Relaxed structures from a DFT study of Al(CH3CH(CH2)CH3)2 adsorbed on Al/Cu-terminated η2-CuAl(001) (axes b < c < a)

They can include metastable forms and reference structures, such as a clean host or a free molecule. Learned potentials proposed many of the starting structures, and made any amorphous part.

A slab (Al61C8Cu55H18), relaxed in rev-vdW-DF2 with the first 80 atoms held:
142
Lattice="11.861 0 0 -5.7262 10.3872 0 0 0 30" pbc="T T F"
Al 3.222 1.439 6
Cu 5.719 1.651 6.026
Al -0.295 3.516 6
Cu 2.202 3.728 6.026
Al 8.048 5.594 6
Cu -1.315 5.806 6.026
Al 4.531 7.671 6
Cu 7.028 7.883 6.026
Al 1.013 9.749 6
Cu 3.511 9.961 6.026
Al 8.217 1.863 6.053
Al 4.699 3.94 6.053
Al 1.182 6.018 6.053
Al -2.335 8.095 6.053
Al 6.008 10.173 6.053
Cu 1.074 1.818 7.314
Cu 9.417 3.895 7.314
Cu 5.9 5.973 7.314
Cu 2.382 8.05 7.314
Cu -1.135 10.128 7.314
Cu 10.333 1.429 7.399
Cu 6.815 3.507 7.399
Cu 3.298 5.584 7.399
Cu -0.219 7.662 7.399
Cu -3.737 9.739 7.399
Al 5.745 1.694 8.638
Al 2.228 3.772 8.638
Al -1.29 5.849 8.638
Al 7.054 7.926 8.638
Al 3.536 10.004 8.638
Al 2.954 0.985 8.86
Al -0.563 3.063 8.86
Al 7.78 5.14 8.86
Al 4.263 7.217 8.86
Al 0.745 9.295 8.86
Al 0.163 0.276 9.083
Al 8.507 2.353 9.083
Al 4.989 4.431 9.083
Al 1.472 6.508 9.083
Al -2.046 8.586 9.083
Cu 7.436 0.541 10.321
Cu 3.919 2.618 10.321
Cu 0.401 4.696 10.321
Cu -3.116 6.773 10.321
Cu 5.227 8.851 10.321
Cu 4.834 0.152 10.406
Cu 1.317 2.229 10.406
Cu -2.201 4.307 10.406
Cu 6.143 6.384 10.406
Cu 2.625 8.462 10.406
Al 9.552 0.107 11.668
Cu 0.189 0.319 11.694
Al 2.686 0.531 11.72
Al 6.035 2.185 11.668
Cu 8.532 2.397 11.694
Al -0.832 2.608 11.72
Al 2.517 4.262 11.668
Cu 5.015 4.474 11.694
Al 7.512 4.686 11.72
Al -1 6.34 11.668
Cu 1.497 6.551 11.694
Al 3.995 6.763 11.72
Al -4.518 8.417 11.668
Cu -2.02 8.629 11.694
Al 0.477 8.841 11.72
Cu 7.404 0.486 12.982
Cu 3.886 2.564 12.982
Cu 0.369 4.641 12.982
Cu -3.148 6.718 12.982
Cu 5.195 8.796 12.982
Cu 4.802 0.097 13.067
Cu 1.284 2.175 13.067
Cu -2.233 4.252 13.067
Cu 6.111 6.33 13.067
Cu 2.593 8.407 13.067
Al 0.214 0.362 14.305
Al 8.557 2.44 14.305
Al 5.04 4.517 14.305
Al 1.523 6.595 14.305
Al -1.995 8.672 14.305
Al 5.785 1.754 14.532
Al 2.261 3.839 14.53
Al -1.246 5.912 14.522
Al 3.579 10.09 14.514
Al 7.062 7.938 14.627
Al -0.54 3.109 14.739
Al 7.83 5.151 14.73
Al 4.25 7.269 14.735
Al 2.983 1.036 14.77
Al 0.787 9.349 14.753
Cu 10.271 1.283 16.092
Cu 6.72 3.368 16.068
Cu 3.214 5.435 16.075
Cu -2.867 7.207 16.139
Cu -0.293 7.524 16.054
Cu 5.479 9.278 16.125
Cu -3.849 9.625 16.118
Cu 7.698 0.989 16.17
Cu 4.159 3.041 16.181
Cu 0.661 5.144 16.167
Al -1.567 9.351 17.029
Al 8.925 3.075 17.112
Al 5.425 5.174 17.126
Al 1.895 7.223 17.131
Cu -0.491 3.25 17.227
Cu 7.869 5.3 17.223
Cu 4.351 7.371 17.224
Cu 3.017 1.125 17.308
Al 5.523 1.327 17.332
Al 1.959 3.345 17.284
Al -1.527 5.486 17.303
Cu 0.86 9.462 17.261
Al 3.323 9.619 17.277
Al 0.483 0.97 17.414
Al 6.842 7.579 17.55
Al -3.941 9.544 18.87
H -1.393 7.822 19.292
H -0.044 1.521 19.358
H 4.677 9.622 19.426
C 0.285 0.491 19.637
H 9.612 1.507 20.116
H -3.43 6.728 20.249
H -1.885 10.244 20.236
C 5.203 10.156 20.248
C -1.704 8.071 20.331
C -2.544 9.36 20.308
H 1.021 0.75 20.428
H 0.207 9.052 20.714
H -1.937 5.953 20.83
H 6.272 8.33 20.822
C 9.942 0.766 20.862
C -2.521 6.887 20.852
H 0.184 7.322 21.145
C -0.415 8.247 21.138
H 9.048 0.252 21.249
C 5.611 9.092 21.268
H -3.08 9.458 21.273
H 10.41 1.314 21.696
H 4.726 8.57 21.66
H -2.832 7.068 21.895
H 6.142 9.55 22.119
H -0.646 8.512 22.183

A slab (Al61C8Cu55H18), relaxed in rev-vdW-DF2 with the first 80 atoms held:
142
Lattice="11.861 0 0 -5.7262 10.3872 0 0 0 30" pbc="T T F"
Al 3.222 1.439 6
Cu 5.719 1.651 6.026
Al -0.295 3.516 6
Cu 2.202 3.728 6.026
Al 8.048 5.594 6
Cu -1.315 5.806 6.026
Al 4.531 7.671 6
Cu 7.028 7.883 6.026
Al 1.013 9.749 6
Cu 3.511 9.961 6.026
Al 8.217 1.863 6.053
Al 4.699 3.94 6.053
Al 1.182 6.018 6.053
Al -2.335 8.095 6.053
Al 6.008 10.173 6.053
Cu 1.074 1.818 7.314
Cu 9.417 3.895 7.314
Cu 5.9 5.973 7.314
Cu 2.382 8.05 7.314
Cu -1.135 10.128 7.314
Cu 10.333 1.429 7.399
Cu 6.815 3.507 7.399
Cu 3.298 5.584 7.399
Cu -0.219 7.662 7.399
Cu -3.737 9.739 7.399
Al 5.745 1.694 8.638
Al 2.228 3.772 8.638
Al -1.29 5.849 8.638
Al 7.054 7.926 8.638
Al 3.536 10.004 8.638
Al 2.954 0.985 8.86
Al -0.563 3.063 8.86
Al 7.78 5.14 8.86
Al 4.263 7.217 8.86
Al 0.745 9.295 8.86
Al 0.163 0.276 9.083
Al 8.507 2.353 9.083
Al 4.989 4.431 9.083
Al 1.472 6.508 9.083
Al -2.046 8.586 9.083
Cu 7.436 0.541 10.321
Cu 3.919 2.618 10.321
Cu 0.401 4.696 10.321
Cu -3.116 6.773 10.321
Cu 5.227 8.851 10.321
Cu 4.834 0.152 10.406
Cu 1.317 2.229 10.406
Cu -2.201 4.307 10.406
Cu 6.143 6.384 10.406
Cu 2.625 8.462 10.406
Al 9.552 0.107 11.668
Cu 0.189 0.319 11.694
Al 2.686 0.531 11.72
Al 6.035 2.185 11.668
Cu 8.532 2.397 11.694
Al -0.832 2.608 11.72
Al 2.517 4.262 11.668
Cu 5.015 4.474 11.694
Al 7.512 4.686 11.72
Al -1 6.34 11.668
Cu 1.497 6.551 11.694
Al 3.995 6.763 11.72
Al -4.518 8.417 11.668
Cu -2.02 8.629 11.694
Al 0.477 8.841 11.72
Cu 7.404 0.486 12.982
Cu 3.886 2.564 12.982
Cu 0.369 4.641 12.982
Cu -3.148 6.718 12.982
Cu 5.195 8.796 12.982
Cu 4.802 0.097 13.067
Cu 1.284 2.175 13.067
Cu -2.233 4.252 13.067
Cu 6.111 6.33 13.067
Cu 2.593 8.407 13.067
Al 0.214 0.362 14.305
Al 8.557 2.44 14.305
Al 5.04 4.517 14.305
Al 1.523 6.595 14.305
Al -1.995 8.672 14.305
Al 5.78 1.762 14.522
Al 2.27 3.834 14.53
Al -1.256 5.913 14.532
Al 7.109 8.005 14.513
Al 3.541 10.016 14.631
Al 2.982 1.028 14.736
Al 4.315 7.231 14.735
Al 0.73 9.345 14.731
Al -0.533 3.113 14.771
Al 7.808 5.202 14.751
Cu 7.698 0.97 16.142
Cu 10.29 1.275 16.121
Cu 6.731 3.377 16.052
Cu 3.207 5.44 16.075
Cu -0.292 7.511 16.069
Cu 5.481 9.278 16.125
Cu -3.832 9.614 16.088
Cu 4.187 3.064 16.166
Cu 0.655 5.109 16.182
Cu -2.848 7.219 16.171
Al 8.944 3.137 17.033
Al 5.411 5.148 17.129
Al 1.914 7.25 17.127
Al -1.613 9.302 17.11
Cu 3.088 1.139 17.221
Cu 4.355 7.371 17.224
Cu 0.846 9.451 17.224
Al 5.545 1.313 17.304
Cu -0.47 3.183 17.311
Al 1.985 3.329 17.283
Cu 7.871 5.322 17.256
Al -1.505 5.475 17.331
Al 6.82 7.553 17.273
Al 0.623 0.887 17.412
Al 3.337 9.657 17.566
Al 10.287 1.148 18.888
H 1.389 0.685 19.347
H 7.685 2.788 19.298
H 6.214 8.723 19.412
C 0.33 0.47 19.63
H -3.273 9.135 20.092
H 7.477 0.455 20.196
C 6.428 9.44 20.235
C 9.529 2.309 20.344
C 8.015 2.571 20.339
H -1.777 3.264 20.302
H 0.202 1.234 20.425
C 7.24 1.339 20.81
H 6.152 1.503 20.759
H 8.143 4.705 20.774
C -4.078 9.06 20.841
H 4.316 9.484 20.819
C 7.646 3.805 21.169
H 6.558 3.984 21.159
H -4.09 8.028 21.225
H 9.811 1.833 21.304
C 5.305 9.274 21.259
H 5.281 8.244 21.647
H -3.823 9.733 21.676
H 7.498 1.104 21.857
H 5.452 9.956 22.113
H 7.961 3.673 22.217

A slab (Al61C8Cu55H18), relaxed in rev-vdW-DF2 with the first 80 atoms held:
142
Lattice="11.861 0 0 -5.7262 10.3872 0 0 0 30" pbc="T T F"
Al 3.222 1.439 6
Cu 5.719 1.651 6.026
Al -0.295 3.516 6
Cu 2.202 3.728 6.026
Al 8.048 5.594 6
Cu -1.315 5.806 6.026
Al 4.531 7.671 6
Cu 7.028 7.883 6.026
Al 1.013 9.749 6
Cu 3.511 9.961 6.026
Al 8.217 1.863 6.053
Al 4.699 3.94 6.053
Al 1.182 6.018 6.053
Al -2.335 8.095 6.053
Al 6.008 10.173 6.053
Cu 1.074 1.818 7.314
Cu 9.417 3.895 7.314
Cu 5.9 5.973 7.314
Cu 2.382 8.05 7.314
Cu -1.135 10.128 7.314
Cu 10.333 1.429 7.399
Cu 6.815 3.507 7.399
Cu 3.298 5.584 7.399
Cu -0.219 7.662 7.399
Cu -3.737 9.739 7.399
Al 5.745 1.694 8.638
Al 2.228 3.772 8.638
Al -1.29 5.849 8.638
Al 7.054 7.926 8.638
Al 3.536 10.004 8.638
Al 2.954 0.985 8.86
Al -0.563 3.063 8.86
Al 7.78 5.14 8.86
Al 4.263 7.217 8.86
Al 0.745 9.295 8.86
Al 0.163 0.276 9.083
Al 8.507 2.353 9.083
Al 4.989 4.431 9.083
Al 1.472 6.508 9.083
Al -2.046 8.586 9.083
Cu 7.436 0.541 10.321
Cu 3.919 2.618 10.321
Cu 0.401 4.696 10.321
Cu -3.116 6.773 10.321
Cu 5.227 8.851 10.321
Cu 4.834 0.152 10.406
Cu 1.317 2.229 10.406
Cu -2.201 4.307 10.406
Cu 6.143 6.384 10.406
Cu 2.625 8.462 10.406
Al 9.552 0.107 11.668
Cu 0.189 0.319 11.694
Al 2.686 0.531 11.72
Al 6.035 2.185 11.668
Cu 8.532 2.397 11.694
Al -0.832 2.608 11.72
Al 2.517 4.262 11.668
Cu 5.015 4.474 11.694
Al 7.512 4.686 11.72
Al -1 6.34 11.668
Cu 1.497 6.551 11.694
Al 3.995 6.763 11.72
Al -4.518 8.417 11.668
Cu -2.02 8.629 11.694
Al 0.477 8.841 11.72
Cu 7.404 0.486 12.982
Cu 3.886 2.564 12.982
Cu 0.369 4.641 12.982
Cu -3.148 6.718 12.982
Cu 5.195 8.796 12.982
Cu 4.802 0.097 13.067
Cu 1.284 2.175 13.067
Cu -2.233 4.252 13.067
Cu 6.111 6.33 13.067
Cu 2.593 8.407 13.067
Al 0.214 0.362 14.305
Al 8.557 2.44 14.305
Al 5.04 4.517 14.305
Al 1.523 6.595 14.305
Al -1.995 8.672 14.305
Al 5.776 1.758 14.533
Al 2.282 3.842 14.521
Al 7.088 7.995 14.523
Al 3.583 10.072 14.52
Al -1.288 5.863 14.627
Al -0.513 3.075 14.739
Al 7.765 5.19 14.729
Al 4.29 7.262 14.735
Al 2.98 1.044 14.753
Al 0.778 9.347 14.775
Cu 10.24 1.285 16.077
Cu 6.741 3.356 16.067
Cu 0.649 5.108 16.095
Cu 3.196 5.466 16.082
Cu -2.851 7.205 16.145
Cu -0.254 7.504 16.115
Cu -3.826 9.605 16.063
Cu 7.685 0.955 16.176
Cu 4.182 3.067 16.172
Cu 5.489 9.292 16.169
Al -1.604 9.388 17.013
Al 0.583 0.996 17.122
Al 8.948 3.094 17.128
Al 5.417 5.143 17.107
Cu -0.469 3.218 17.238
Cu 7.88 5.295 17.218
Cu 4.384 7.365 17.229
Cu 3.042 1.17 17.257
Al 5.532 1.327 17.337
Al 1.992 3.404 17.297
Al 6.85 7.545 17.304
Cu 0.831 9.417 17.322
Al 3.278 9.553 17.257
Al 1.922 7.102 17.474
Al -1.481 5.501 17.555
Al -0.311 7.458 18.829
H 1.735 5.398 19.244
C 1.61 6.463 19.528
H 3.682 7.114 19.551
H -3.278 6.815 19.912
H -1.597 9.403 19.938
H 0.807 6.391 20.294
C 2.863 6.959 20.289
H 2.278 9.067 20.285
H -3.841 8.445 20.362
C -1.074 8.524 20.359
H 3.575 4.945 20.745
C -3.373 7.525 20.751
H -0.19 8.941 20.875
C 2.63 8.295 20.99
H -1.264 5.78 21.148
C 3.349 5.887 21.269
C -2.003 7.819 21.365
H 7.802 7.08 21.489
H 3.56 8.659 21.454
H 4.263 6.215 21.79
H 1.873 8.194 21.785
C -1.389 6.541 21.94
H 2.579 5.675 22.029
H -2.163 8.519 22.21
H -0.402 6.731 22.393
H -2.035 6.101 22.715

A slab (Al61C8Cu55H18), relaxed in rev-vdW-DF2 with the first 80 atoms held:
142
Lattice="11.861 0 0 -5.7262 10.3872 0 0 0 30" pbc="T T F"
Al 3.222 1.439 6
Cu 5.719 1.651 6.026
Al -0.295 3.516 6
Cu 2.202 3.728 6.026
Al 8.048 5.594 6
Cu -1.315 5.806 6.026
Al 4.531 7.671 6
Cu 7.028 7.883 6.026
Al 1.013 9.749 6
Cu 3.511 9.961 6.026
Al 8.217 1.863 6.053
Al 4.699 3.94 6.053
Al 1.182 6.018 6.053
Al -2.335 8.095 6.053
Al 6.008 10.173 6.053
Cu 1.074 1.818 7.314
Cu 9.417 3.895 7.314
Cu 5.9 5.973 7.314
Cu 2.382 8.05 7.314
Cu -1.135 10.128 7.314
Cu 10.333 1.429 7.399
Cu 6.815 3.507 7.399
Cu 3.298 5.584 7.399
Cu -0.219 7.662 7.399
Cu -3.737 9.739 7.399
Al 5.745 1.694 8.638
Al 2.228 3.772 8.638
Al -1.29 5.849 8.638
Al 7.054 7.926 8.638
Al 3.536 10.004 8.638
Al 2.954 0.985 8.86
Al -0.563 3.063 8.86
Al 7.78 5.14 8.86
Al 4.263 7.217 8.86
Al 0.745 9.295 8.86
Al 0.163 0.276 9.083
Al 8.507 2.353 9.083
Al 4.989 4.431 9.083
Al 1.472 6.508 9.083
Al -2.046 8.586 9.083
Cu 7.436 0.541 10.321
Cu 3.919 2.618 10.321
Cu 0.401 4.696 10.321
Cu -3.116 6.773 10.321
Cu 5.227 8.851 10.321
Cu 4.834 0.152 10.406
Cu 1.317 2.229 10.406
Cu -2.201 4.307 10.406
Cu 6.143 6.384 10.406
Cu 2.625 8.462 10.406
Al 9.552 0.107 11.668
Cu 0.189 0.319 11.694
Al 2.686 0.531 11.72
Al 6.035 2.185 11.668
Cu 8.532 2.397 11.694
Al -0.832 2.608 11.72
Al 2.517 4.262 11.668
Cu 5.015 4.474 11.694
Al 7.512 4.686 11.72
Al -1 6.34 11.668
Cu 1.497 6.551 11.694
Al 3.995 6.763 11.72
Al -4.518 8.417 11.668
Cu -2.02 8.629 11.694
Al 0.477 8.841 11.72
Cu 7.404 0.486 12.982
Cu 3.886 2.564 12.982
Cu 0.369 4.641 12.982
Cu -3.148 6.718 12.982
Cu 5.195 8.796 12.982
Cu 4.802 0.097 13.067
Cu 1.284 2.175 13.067
Cu -2.233 4.252 13.067
Cu 6.111 6.33 13.067
Cu 2.593 8.407 13.067
Al 0.214 0.362 14.305
Al 8.557 2.44 14.305
Al 5.04 4.517 14.305
Al 1.523 6.595 14.305
Al -1.995 8.672 14.305
Al 5.791 1.762 14.522
Al 2.26 3.836 14.532
Al -1.237 5.919 14.521
Al 3.571 10.072 14.521
Al 7.056 7.94 14.631
Al -0.536 3.123 14.749
Al 7.832 5.153 14.74
Al 4.246 7.268 14.731
Al 0.775 9.34 14.735
Al 2.986 1.037 14.776
Cu 10.244 1.299 16.05
Cu 6.722 3.363 16.078
Cu 3.225 5.434 16.069
Cu -2.867 7.188 16.102
Cu -0.317 7.541 16.076
Cu 5.492 9.283 16.147
Cu -3.769 9.581 16.121
Cu 7.699 0.983 16.17
Cu 4.167 3.031 16.179
Cu 0.666 5.144 16.172
Al 0.602 1.071 17.015
Al 8.927 3.07 17.124
Al 5.432 5.173 17.128
Al 1.9 7.221 17.109
Cu 7.875 5.296 17.238
Cu 4.364 7.375 17.223
Cu 0.869 9.443 17.229
Cu 3.038 1.105 17.324
Al 5.489 1.246 17.261
Cu -0.475 3.247 17.25
Al 2.013 3.404 17.335
Al -1.525 5.479 17.296
Al 3.332 9.622 17.302
Al -1.584 9.178 17.46
Al 6.862 7.581 17.566
Al -3.783 9.504 18.851
H -1.661 7.497 19.213
H 11.236 0.631 19.299
C -1.884 8.534 19.538
H 0.135 9.312 19.607
H 5.289 8.681 20.196
C 11.54 0.414 20.348
H 4.338 0.795 20.288
H -2.691 8.349 20.284
C -0.688 9.111 20.327
C 1.197 0.157 20.394
H 1.745 1.115 20.425
H 3.941 9.729 20.704
H -0.204 2.547 20.795
H 0.136 7.147 20.816
C 5.028 9.568 20.796
C 4.7 0.047 21.012
H 10.062 1.826 21.13
C -0.712 1.645 21.17
C -0.159 8.078 21.326
H -4.277 10.015 21.333
H 5.587 0.462 21.515
H -1.812 10.294 21.772
H 0.721 8.465 21.864
H 5.247 9.34 21.853
H -0.93 7.824 22.073
H -0.429 1.509 22.227

A slab (Al61C8Cu55H18), relaxed in rev-vdW-DF2 with the first 80 atoms held:
142
Lattice="11.861 0 0 -5.7262 10.3872 0 0 0 30" pbc="T T F"
Al 3.222 1.439 6
Cu 5.719 1.651 6.026
Al -0.295 3.516 6
Cu 2.202 3.728 6.026
Al 8.048 5.594 6
Cu -1.315 5.806 6.026
Al 4.531 7.671 6
Cu 7.028 7.883 6.026
Al 1.013 9.749 6
Cu 3.511 9.961 6.026
Al 8.217 1.863 6.053
Al 4.699 3.94 6.053
Al 1.182 6.018 6.053
Al -2.335 8.095 6.053
Al 6.008 10.173 6.053
Cu 1.074 1.818 7.314
Cu 9.417 3.895 7.314
Cu 5.9 5.973 7.314
Cu 2.382 8.05 7.314
Cu -1.135 10.128 7.314
Cu 10.333 1.429 7.399
Cu 6.815 3.507 7.399
Cu 3.298 5.584 7.399
Cu -0.219 7.662 7.399
Cu -3.737 9.739 7.399
Al 5.745 1.694 8.638
Al 2.228 3.772 8.638
Al -1.29 5.849 8.638
Al 7.054 7.926 8.638
Al 3.536 10.004 8.638
Al 2.954 0.985 8.86
Al -0.563 3.063 8.86
Al 7.78 5.14 8.86
Al 4.263 7.217 8.86
Al 0.745 9.295 8.86
Al 0.163 0.276 9.083
Al 8.507 2.353 9.083
Al 4.989 4.431 9.083
Al 1.472 6.508 9.083
Al -2.046 8.586 9.083
Cu 7.436 0.541 10.321
Cu 3.919 2.618 10.321
Cu 0.401 4.696 10.321
Cu -3.116 6.773 10.321
Cu 5.227 8.851 10.321
Cu 4.834 0.152 10.406
Cu 1.317 2.229 10.406
Cu -2.201 4.307 10.406
Cu 6.143 6.384 10.406
Cu 2.625 8.462 10.406
Al 9.552 0.107 11.668
Cu 0.189 0.319 11.694
Al 2.686 0.531 11.72
Al 6.035 2.185 11.668
Cu 8.532 2.397 11.694
Al -0.832 2.608 11.72
Al 2.517 4.262 11.668
Cu 5.015 4.474 11.694
Al 7.512 4.686 11.72
Al -1 6.34 11.668
Cu 1.497 6.551 11.694
Al 3.995 6.763 11.72
Al -4.518 8.417 11.668
Cu -2.02 8.629 11.694
Al 0.477 8.841 11.72
Cu 7.404 0.486 12.982
Cu 3.886 2.564 12.982
Cu 0.369 4.641 12.982
Cu -3.148 6.718 12.982
Cu 5.195 8.796 12.982
Cu 4.802 0.097 13.067
Cu 1.284 2.175 13.067
Cu -2.233 4.252 13.067
Cu 6.111 6.33 13.067
Cu 2.593 8.407 13.067
Al 0.214 0.362 14.305
Al 8.557 2.44 14.305
Al 5.04 4.517 14.305
Al 1.523 6.595 14.305
Al -1.995 8.672 14.305
Al 5.787 1.755 14.528
Al -1.255 5.929 14.526
Al 7.096 7.983 14.535
Al 3.572 10.078 14.519
Al 2.243 3.785 14.615
Al 3.003 1 14.735
Al -0.573 3.113 14.74
Al 0.772 9.342 14.741
Al 7.821 5.191 14.753
Al 4.292 7.274 14.77
Cu 10.25 1.278 16.075
Cu 6.742 3.364 16.066
Cu 0.642 5.114 16.098
Cu 3.181 5.479 16.103
Cu -0.272 7.514 16.089
Cu -3.828 9.599 16.07
Cu 7.695 0.98 16.169
Cu 4.175 3.061 16.152
Cu -2.847 7.221 16.173
Cu 5.473 9.269 16.172
Al 5.487 5.215 17.009
Al 0.597 1.015 17.126
Al 8.932 3.069 17.125
Al -1.622 9.305 17.112
Cu 3.047 1.145 17.226
Cu -0.479 3.218 17.236
Cu 0.823 9.469 17.24
Al 5.517 1.333 17.321
Cu 7.905 5.308 17.257
Al -1.495 5.468 17.308
Cu 4.335 7.356 17.316
Al 6.84 7.566 17.34
Al 3.273 9.566 17.261
Al 2.002 3.425 17.507
Al 1.784 7.193 17.464
Al 3.176 5.4 18.769
H 0.434 6.294 19.268
C 1.467 6.569 19.565
H 1.287 8.726 19.677
H 4.345 2.747 19.799
H 5.522 5.033 19.794
C 4.5 4.865 20.184
H 1.695 5.752 20.289
H 3.636 8.133 20.347
C 1.463 7.882 20.378
C 4.374 3.417 20.683
H 2.191 3.414 20.834
H -0.662 7.762 20.867
H 6.522 3.13 20.95
H 4.402 5.572 21.03
C 2.802 8.135 21.068
C 0.305 7.887 21.379
C 5.59 3.013 21.524
C 3.074 3.201 21.46
H 2.801 9.109 21.581
H 2.983 2.161 21.81
H 3.005 7.358 21.823
H 5.519 1.963 21.851
H 0.273 8.835 21.94
H 0.412 7.065 22.106
H 3.035 3.86 22.344
H 5.669 3.644 22.425
